Simulation summary

orthorhombic (Pca2_1) Hf0.5Zr0.5O2(001) ferroelectric capacitor with Mo(110) electrodes at zero bias, 8-cation-plane ordered-alloy film, bcc Mo electrodes strained to the film's in-plane lattice, abrupt monodomain model, P referenced to cubic fluorite, top electrode's interfacial plane replaced by Al, polarization directed away from the top interface | RPBE on r2SCAN+rVV10 geometries (remark: the same calculation in HSE06 missed its lab check; an electrode reconstructed) | n-type SBH (polarization away from the interface) 1.12 eV | conduction-band offset from the electrode Fermi level (P toward the interface) 1.30 eV | Φp (P pointing away from the interface) 3.03 eV | EF − EV at the interface that the polarisation points towards 2.84 eV